Computed values

* BrK2ORb (P4/mmm): GAM heat of formation -1.21 eV atom⁻¹
* Al2LaPt2 (I4/mmm): hybrid DFT (HSE06) calculated VBM–CBM gap 0.00 eV
* AuCuGa2O4 (P-6m2), at 16 GPa: DD-r2SCANH calculated VBM–CBM gap 1.99 eV
* ordered Mo0.75W0.25Se3 (P-1): DFT (LDA) atomic volume 21.5 Å^3/atom
* FeCu3 (P4/mmm): PBEsol+DMFT maximum dynamically screened moment of a d shell in the paramagnetic state 2.482 μ_B, max. d-shell μ_inst 2.649 μ_B
* CdHgMg2Se5Zn (Cm), on the lattice of Mg2CdHgZnS5: DFT (r2SCAN) (remark: without LO-TO splitting) highest-frequency Γ mode without LO–TO splitting 364 cm^-1
* HgPb3STe3 (Pm): hybrid DFT (HSE06) atomic volume 38.1 Å^3/atom
* YMnFeAl2C (Pmmm): DFT (r2SCAN) (remark: doubtful: the cell isn't fully relaxed) density of states within about 0.4 eV of the Fermi energy 0.550 states/eV per atom, spin polarization ratio near the Fermi energy 2.96 %, maximum site-projected spin moment 2.083 μ_B, mixing energy relative to YMn2Al2C and YFe2Al2C in the P4/mmm structure 11.31 meV atom⁻¹